With CCSD(T)//ωB97X-D3(BJ), we obtain for the vapor-phase elimination of atomic I from LaI2 to give LaI (remark: not checked against measurements; includes a large, rough spin-orbit shift; a ground state's spin is unsure) a bond dissociation energy at 0 K of 3.68 eV.